First-principles data

We ran DFT (PBEsol) on L12 LuAl₃ and found that its direction-averaged Drude plasma frequency is 6.117 eV, its directionally averaged resistivity–mean free path product is 12.37 10⁻¹⁶ Ω m², its ν (Hill average) is 0.181, its isotropic aggregate VP is 5.492 km/s, its transverse sound velocity vt of the polycrystalline aggregate is 3.429 km/s and its ΘD (elastic) is 430.9 K.